tetragonal Mn4Co2SiGe (space group P-4m2) | PBEsol (remark: doubtful: the cells may be in different spin or electronic states, so their differences needn't come from the stated change) | mixing energy relative to Mn2CoGe and Mn2CoSi in the F-43m structure: 1.110 meV atom⁻¹